Calculated properties

r2SCAN+rVV10 gives CO3Rb2 (#14) a density of 3.71 g/cm³, an energy above competing phases of -292 meV/atom and a cohesive energy of 4.92 eV/atom. Experimentally, CO3Rb2 (P21/c) has a density of 3.5 g/cm³.

r2SCAN gives ordered Ba0.5Sr0.5Si2 (#119) a density of 3.85 g/cm³, an energy above competing phases of 49 meV/atom, a cohesive energy of 4.14 eV/atom and a states at Fermi level of 0.32 per eV per atom.

r2SCAN gives S2SeTh2 (#12) a density of 7.03 g/cm³, an energy above competing phases of 142 meV/atom, a cohesive energy of 6.07 eV/atom and a states at Fermi level of 0.68 per eV per atom.

LDA predicts that MgPtSn (F-43m) has a density of 9.32 g/cm³ and a states at Fermi level of 0.42 per eV per atom.

r2SCAN gives NaIrO3 (Pm-3m) a density of 7.64 g/cm³, an energy above competing phases of 182 meV/atom, a cohesive energy of 4.35 eV/atom and a states at Fermi level of 0.38 per eV per atom.

r2SCAN gives B6Cr2Th (#71) a density of 7.83 g/cm³, an energy above competing phases of -6 meV/atom, a cohesive energy of 6.10 eV/atom and a states at Fermi level of 0.29 per eV per atom.

r2SCAN predicts that O2SrTl2 (#166) has a density of 8.25 g/cm³, an energy above competing phases of -17 meV/atom and a cohesive energy of 3.95 eV/atom.

r2SCAN gives CeRuPN (P4/nmm) a density of 7.25 g/cm³, an energy above competing phases of -62 meV/atom, a cohesive energy of 5.95 eV/atom and a states at Fermi level of 0.35 per eV per atom.